Simulation summary

| Compound | Symmetry | System | Functional | Remark | γ_surf [J m-2] |
|---|---|---|---|---|---|
| ZnAgPtSc (110) | F-43m | 6.8 Å thin film | LDA | doubtful: it includes the strain energy of another functional's geometry | 1.7 |
| BiTb2O2 (101) | I4/mmm | 7.4 Å thin film | PBEsol | - | 1.0 |
| CsCl-type ZnSc (110) | - | 4.7 Å thin film | PBEsol | - | 1.5 |
| RbKCaH4 | I4mm | (100) surface, 6.6 Å film | PBEsol | - | 0.3 |